Calculated properties

LiSrAs in Pnma was studied in DFT (r2SCAN), where its G equals 29 GPa and its elastic modulus (E) equals 71 GPa.
Within DFT (r2SCAN), Cu$_2$Au$_4$Al$_3$ in Imm2 is found to have a G of 35 GPa and an elastic modulus (E) of 98 GPa.
Within DFT (r2SCAN), TiFeCo$_2$ in P4/mmm is found to have a G of 107 GPa and an elastic modulus (E) of 267 GPa.
Hf$_2$MnHg$_2$ in I4/mmm was studied in DFT (r2SCAN), where its G equals 29 GPa and its elastic modulus (E) equals 81 GPa.
Within DFT (r2SCAN), CuSbSe in Cm is found to have a G of 18 GPa and an elastic modulus (E) of 48 GPa.
Ir4Ge3Sb6Se3 in R-3 was studied in r2SCAN+rVV10, where its G equals 61 GPa and its elastic modulus (E) equals 154 GPa.
Within DFT (r2SCAN), YbPtInGa in Pnma is found to have a G of 27 GPa and an elastic modulus (E) of 73 GPa.
Within DFT (r2SCAN), Li$_3$Ti$_3$V$_5$Co$_8$Si$_8$ in R3m is found to have a G of 120 GPa and an elastic modulus (E) of 296 GPa.